Rh4As4Se3S (Cm) was studied in MACE-MPA-0+D3(BJ) (machine-learned potential), where its arithmetic mean of the Voigt and Reuss shear moduli equals 74.71 GPa, its VRH-averaged elastic modulus E equals 194.5 GPa, its maximum zone-centre phonon frequency ω_max of the modelled cell equals 305.7 cm-1, its E_mix (ref. RhAsS and RhAsSe, both Pmn21) equals 6.515 meV atom⁻¹, its polycrystalline Poisson's ratio ν (Hill average) equals 0.302 and its longitudinal sound velocity vl (polycrystalline) equals 5.880 km/s. Within PBEsol, In5P3As2 (Imm2) is found to have an arithmetic mean of the Voigt and Reuss shear moduli of 29.89 GPa, a VRH-averaged elastic modulus E of 77.26 GPa, a polycrystalline Poisson's ratio ν (Hill average) of 0.292, an empirically estimated Vickers hardness of 4.513 GPa, a longitudinal sound velocity vl (polycrystalline) of 4.459 km/s and an aggregate shear-wave velocity VS of 2.415 km/s.